Pd9Sc5Si7 (P-6) was studied in r²SCAN, where its Sc 3d orbital occupancy per atom equals 1.9, its centre of gravity of the occupied Sc 3d states with respect to the Fermi energy equals -2.25 eV, its Pd 4d orbital occupancy per atom equals 9.2, its centre of gravity of the occupied Pd 4d states with respect to the Fermi energy equals -4.11 eV, its Si 3p orbital occupancy per atom equals 3.1 and its centre of gravity of the occupied Si 3p states with respect to the Fermi energy equals -3.56 eV.
Ga11PdMg17 (Cm) was studied in r²SCAN, where its Pd 4d orbital occupancy per atom equals 9.5, its centre of gravity of the occupied Pd 4d states with respect to the Fermi energy equals -3.55 eV, its Ga 4s orbital occupancy per atom equals 1.4, its centre of gravity of the occupied Ga 4s states with respect to the Fermi energy equals -6.41 eV, its Ga 4p orbital occupancy per atom equals 3.0 and its centre of gravity of the occupied Ga 4p states with respect to the Fermi energy equals -3.28 eV.